At the PBEsol+DMFT at 600 K with no U on the anions level, inverse spinel NiFe2O4 (Imma, no. 74) (double counting: following, bands: pbesol, kelvin: 600, wavelength: 633) shows a R(633 nm) from DMFT of 11 %, an α_DMFT(λ = 633 nm) of 0.0 per μm, a DMFT absorption onset (α = 5 μm⁻¹) in the insulating state of 3.4 eV and an α_sol (200 nm insulator film, DMFT) of 3 %.
According to r2SCAN, the (101) surface of Bi2WO6 (C2/m) has a γ_surf of 0.52 J/m2.
At the rev-vdW-DF2 level, trigonal S1 Se1 Zr1 (P3m1, no. 156) shows an atomic volume of 23.8 Å³ per atom.
At the the study of doping limits (r²SCAN, against HSE06's band edges) level, trigonal Ge1 In1 O3 (P-31m, no. 162) shows an n-type doping limit below the CBM of -0.72 eV.
At the r2SCAN level, monoclinic Ca1 Ge1 O8 P2 (C2/c, no. 15) shows an E_f of -2.52 eV/atom.
According to G0W0@r²SCAN (with r²SCAN's spin-orbit coupling added), monoclinic Cd1 Mg2 Te3 (Cc, no. 9) has a computed G0W0+SOC direct band gap of 2.97 eV and a computed ΔEg (direct minus fundamental, SOC-corrected G0W0) of 0.00 eV.
At the HSE06 level, CaVO2 (R-3m) shows a computed energy gap of 3.28 eV.
According to r2SCAN, Ho2Hg3Pb3 (Pmmm) has a calculated density of 12.65 g/cc, an energy above the convex hull of competing phases of 4 meV per atom and a D(EF) of 0.46 per eV per atom.